First-principles data

## In3GaN3Sb (Pm)
r2SCAN+rVV10 results
remark: doubtful: it includes the strain energy of another functional's geometry
formation energy: 0.07 eV/atom

## LuTaO$_{4}$ (Pmn2$_{1}$)
SevenNet-l3i5 (machine-learned potential) results
formation energy: -3.19 eV/atom

## Cr$_{2}$FeSi$_{2}$P$_{10}$ (P2$_{1}$/c)
GGA-PBE results
formation energy: -0.18 eV/atom

## Pb2ZnO3 (Immm)
WC results
remark: doubtful: it includes the strain energy of another functional's geometry
formation energy: -0.96 eV/atom

## Ta4RuS8 (P-3m1)
PBE+D3(BJ) results
formation energy: -1.04 eV/atom

## ordered Si$_{0.25}$Ge$_{0.75}$ (P3m1)
r2SCAN meta-GGA results
formation energy: 0.03 eV/atom

## Tm$_{2}$CoGe$_{2}$ (C2/m)
GGA-PBE results
formation energy: -0.75 eV/atom

## Pb$_{2}$CaFeO$_{4}$ (Pmmm)
GGA-PBE results
remark: doubtful: it includes the strain energy of another functional's geometry
formation energy: -1.23 eV/atom

## ordered Sn$_{0.125}$Si$_{0.875}$C (R3m)
PBEsol+D3 results
remark: doubtful: it includes the strain energy of another functional's geometry
formation energy: -0.05 eV/atom

## Ti₂Pd₃AlCl₂ (I4̄m2)
r2SCAN meta-GGA results
remark: doubtful: it includes the strain energy of another functional's geometry
formation energy: -0.79 eV/atom

## YSc2Al3N6 (C2/m)
GGA-PBEsol results
formation energy: -1.41 eV/atom

## Ti$_{3}$NbCo$_{12}$ (Cmmm)
PET-OMat-S (machine-learned potential) results
formation energy: -0.24 eV/atom

## Zn6S4TeSe (R3)
GGA-PBEsol results
formation energy: -0.70 eV/atom

## HfTa$_{3}$Si$_{4}$ (Pmm2)
optB88-vdW results
remark: doubtful: it includes the strain energy of another functional's geometry
formation energy: -0.22 eV/atom

## CuZr (Pm-3m)
GGA-PBEsol results
formation energy: -0.11 eV/atom

## PbIn$_{2}$Te$_{4}$, freestanding sheet
GGA-PBE results
formation energy: -0.29 eV/atom